{"compound": "CuNiCo", "space_group": "Imm2, orthorhombic", "method": "r2SCAN", "ΔHf [eV per atom]": 0.09}
{"compound": "CdZn2STe2", "space_group": "I-4m2", "system": "-3% uniaxial strain along [001]", "method": "r2SCAN", "calculated direct band gap [eV]": 1.413}